Simulation summary

transition-state theory on optB88-vdW//r2SCAN+rVV10 run on amorphous HfO2 with 6.7 OH per nm², reaction O-H* + HfCl4 → O-HfCl3* + HCl, 1.19 nm² cell, gas at 10 Pa (remark: r2SCAN+rVV10 missed its lab check on sticking probabilities; one patch of a glass that a learned potential made) finished: log10 of the net rate per site in s⁻¹, ignoring competing reactions (150 °C) = 0.7, log10 of the net rate per site in s⁻¹, ignoring competing reactions (250 °C) = 2.9, log10 of the net rate per site in s⁻¹, ignoring competing reactions (350 °C) = 3.9, log10 of the net rate per site in s⁻¹, ignoring competing reactions (450 °C) = 4.0
PBEsol on rescaled r2SCAN geometries run on Ta (space group Im3̄m), isolated 1.16 nm thick (100) slab, 7-layer slab at 300 K, current in the [011] direction (remark: not checked against measurements) finished: ballistic conductance per width (Fermi level shifted by -0.2 eV) = 17.8 G₀/nm, ballistic conductance per width (Fermi level shifted by -0.1 eV) = 16.8 G₀/nm, ballistic conductance per width (Fermi level shifted by +0.1 eV) = 14.5 G₀/nm, ballistic conductance per width (Fermi level shifted by +0.2 eV) = 12.2 G₀/nm
r2SCAN+rVV10 run on a free-standing (01-12) film of 14 cation layers cut from α (corundum, R-3c) Al2O3, indexed on a 4.8 × 4.8 × 13.0 Å cell, bare (remark: the same calculation in HSE06 missed its lab check; the k-mesh can miss a band edge) finished: ionisation energy (from the bulk band edge, mean of both faces) = 7.32 eV
rev-vdW-DF2 run on substitutional S on the Rh site 0.8 Å below the Si-terminated (011) surface of MnP-type RhSi, lattice parameters b < a < c, S moves off the lattice site on relaxation finished: height of S above the clean surface's top atoms = 0.82 Å, displacement of S from the lattice site = 1.83 Å, distance from S to the nearest Si = 2.20 Å, distance from S to the nearest Rh = 2.39 Å, Bader charge of S = -0.82 e, largest displacement of a host atom = 0.19 Å